Simulation summary

With r2SCAN+rVV10, we obtain for orthorhombic AgMg2GaSe4 (Pmn2_1) a total magnetic moment per atom of 0.00 μB per atom.
Calculations on Lu2Ge2O7 (P41212) with r2SCAN meta-GGA yield a total magnetic moment per atom of 0.00 μB per atom.
Calculations on trigonal PbSi2O6 (P-31m) with r2SCAN+rVV10 yield a total magnetic moment per atom of 0.00 μB per atom.
With r2SCAN meta-GGA, we obtain for Rb15In7Ir8O30 (C2/m) a total magnetic moment per atom of 0.00 μB per atom.
Calculations on Al2Ti3O2N4 (R-3m) with r2SCAN meta-GGA yield a total magnetic moment per atom of 0.00 μB per atom.
With r2SCAN meta-GGA, we obtain for hexagonal YAl3C3 (P6_3/mmc) a total magnetic moment per atom of 0.00 μB per atom.
With r2SCAN+rVV10, we obtain for hexagonal CsSc16Te20 (P-6m2) a total magnetic moment per atom of 0.00 μB per atom.
Calculations on tetragonal MgIn2SnSb4 (I-42m) with r2SCAN+rVV10 yield a total magnetic moment per atom of 0.00 μB per atom.
With r2SCAN meta-GGA, we obtain for orthorhombic Mn2Cu2In3 (Pnma) (remark: the magnetic order is undecided) a total magnetic moment per atom of 0.00 μB per atom.
With r2SCAN meta-GGA, we obtain for monoclinic lanthanum dititanate (P2_1) a total magnetic moment per atom of 0.00 μB per atom.
Calculations on trigonal Mn11Ta4O21 (P-3c1) with r2SCAN+U yield a total magnetic moment per atom of 0.00 μB per atom.
With r2SCAN meta-GGA, we obtain for tetragonal Na2La2Mn2AlO10 (I4/mmm) (remark: the magnetic order is undecided) a total magnetic moment per atom of 0.30 μB per atom.
Calculations on chalcopyrite zinc silicon nitride with r2SCAN+rVV10 yield a total magnetic moment per atom of 0.00 μB per atom.
Calculations on tetragonal Fe6CoSb4 (P4/mmm) with r2SCAN meta-GGA yield a total magnetic moment per atom of 1.66 μB per atom.
With r2SCAN+U, we obtain for triclinic Fe17V2O4(PO4)11 (P1) a total magnetic moment per atom of 0.01 μB per atom.
Calculations on Cs2Li6HfTe6 (R-3) with r2SCAN+rVV10 yield a total magnetic moment per atom of 0.00 μB per atom.
Calculations on LaSe2 (P21/c) with r2SCAN+rVV10 yield a total magnetic moment per atom of 0.00 μB per atom.
With optB86b-vdW, we obtain for HfTe2 (Fd-3m) a total magnetic moment per atom of 0.00 μB per atom.
With r2SCAN meta-GGA, we obtain for trigonal Sc2ZrCd2B4 (P-3m1) a total magnetic moment per atom of 0.00 μB per atom.
With r2SCANh, we obtain for Mg15BeSn15SiP32 (P-4) a total magnetic moment per atom of 0.00 μB per atom.
Calculations on orthorhombic VAuB (Cmcm) with r2SCAN meta-GGA yield a total magnetic moment per atom of 0.00 μB per atom.
Calculations on monoclinic CuGeAsTe (C2/m) with r2SCAN meta-GGA yield a total magnetic moment per atom of 0.00 μB per atom.
Calculations on Sr2BiBr (I41/amd) with r2SCAN+rVV10 yield a total magnetic moment per atom of 0.00 μB per atom.
Calculations on HgW4S8 (Amm2) with r2SCAN meta-GGA yield a total magnetic moment per atom of 0.00 μB per atom.
Calculations on monoclinic plutonyl sulfate (P2_1/c) with r2SCAN+rVV10 (remark: the magnetic order is undecided) yield a total magnetic moment per atom of 0.25 μB per atom.
With r2SCAN+rVV10, we obtain for trigonal W3Mo22S47 (P31m) (remark: the magnetic order is undecided) a total magnetic moment per atom of 0.03 μB per atom.
Calculations on orthorhombic KCuZrSe3 (Cmcm) with GGA-PBEsol yield a total magnetic moment per atom of 0.00 μB per atom.
Calculations on trigonal Pt11Te13 (P3m1) with r2SCAN+rVV10 yield a total magnetic moment per atom of 0.00 μB per atom.
Calculations on hexagonal GaAs3O6 (P-62c) with HSE06 hybrid DFT yield a total magnetic moment per atom of 0.00 μB per atom.
Calculations on orthorhombic Sc5Ge4 (Pnma) with r2SCAN meta-GGA yield a total magnetic moment per atom of 0.00 μB per atom.
With r2SCAN+rVV10, we obtain for zinc-blende tin telluride a total magnetic moment per atom of 0.00 μB per atom.
With r2SCAN meta-GGA, we obtain for hexagonal Ti4WC4N (P6_3/mmc) a total magnetic moment per atom of 0.00 μB per atom.